DFT results

Crystal & Theory & Remark & Adatom adsorption energy, E_ads = E(slab+atom) − E(slab) − E(atom) [eV] \\
\hline
Mo monomer on Cu(111) with a quarter of the first-layer atoms replaced by Ti & DFT (PBEsol) & the same calculation in r2SCAN+rVV10 missed its lab check on metal adatoms; the added element's arrangement is assumed & -3.789 \\
one W atom adsorbed on the Mo(110) slab with an applied equibiaxial tensile strain of 3% & DFT (PBEsol) & the same calculation in r2SCAN+rVV10 missed its lab check on metal adatoms & -7.456 \\
isolated W adatom on a pseudomorphic Ag monolayer on Ru(0001) & RPBE & the same calculation in r2SCAN+rVV10 missed its lab check on metal adatoms; the adatom is metastable, as it's lower once it enters or rearranges the surface; the added element's arrangement is assumed & -1.934 \\
Pd adatom on Pd(1 ML)/W(110), pseudomorphic & r2SCAN+rVV10 & this method missed its lab check on metal adatoms; the added element's arrangement is assumed & -3.411 \\